DFT results

With r2SCAN0, we obtain for Rb₂SiF₂Cl₄ (space group C2/m, monoclinic) a calculated smallest direct gap of 7.124 eV.